Ba1 O6 Pt1 Se1 (space group P312, no. 149) by r²SCAN shifted to the HSE06 gap => long-wavelength refractive index 2.05, ε∞ 4.22, real refractive index (589 nm) 2.12, birefringence Δn at long wavelengths 0.173, birefringence value (Δn) at λ = 589 nm 0.203, Abbe number 23
Ga2 Ge1 Rh2 (space group P-3m1, no. 164) by r2SCAN meta-GGA => perceptual lightness L* 76, CIELAB red-green coordinate a* -2, b* value 4, C* value in CIELAB color space 5
In1 Lu2 (space group P63/mmc, no. 194) by r2SCAN meta-GGA => bulk modulus B0 64 GPa
Ba3 Cl2 O5 Tb2 (space group I4/mmm, no. 139) by HSE06 hybrid DFT (remark: 4f levels left out) => calculated band-gap energy 5.00 eV
BaBi6O4(PO4)4 (space group P-1) by r²SCAN shifted to the HSE06 gap => threshold energy for direct absorption of 1 per micrometer 5.01 eV, calculated absorption threshold measured from the band-gap energy 0.12 eV, threshold energy for direct absorption of 10 per micrometer 5.25 eV, absorption coefficient at 589 nm from direct transitions 0.00 per μm, ideal PCE at 0.5 μm absorber thickness (direct transitions only) 0.0 %
Sc2Mn2GeSiC (space group Cm) by r2SCAN meta-GGA => μ_0M_s 0.035 T, Fermi-level spin polarization 14 %
LaZn2Ga2 (space group P4/nmm) by r2SCAN meta-GGA => volume-normalized absorption cross section of a small nanosphere in water (400–700 nm) 13 μm²/μm³, volume-normalized absorption cross section of a small nanosphere in water (700–1350 nm) 5.6 μm²/μm³
La2 S3 Y2 (space group C2/m, no. 12) by r²SCAN+rVV10 => N(EF) 0.54 per eV per atom
Ca1 Zn3 Zr2 (space group P4/mmm, no. 123) by r2SCAN meta-GGA => reflectivity at 450 nm 51 %, reflectivity at 550 nm 52 %, reflectivity at 633 nm 51 %, reflectivity at 650 nm 51 %
F2 H1 P1 (space group P212121, no. 19) by r²SCAN+rVV10 => electron effective mass along a 0.38 mₑ, me* along b 1.3 mₑ, electron effective mass along c 6.1 mₑ
C6 Fe1 Fr2 N6 Zn1 (space group Fm-3m, no. 225) by r2SCAN meta-GGA => electron DOS effective mass 10 mₑ, effective DOS Nc (T = 300 K) 8.1e+20 cm^-3, energy offset of the second conduction band from the first 0.00 eV, valence-band hole effective mass 3.5 mₑ, valence band DOS mass 13 mₑ, valence band effective density of states Nv at room temperature 1.2e+21 cm^-3
C13H8N4O (space group P-1, no. 2) by HSE06 hybrid DFT => calculated band-gap energy 4.22 eV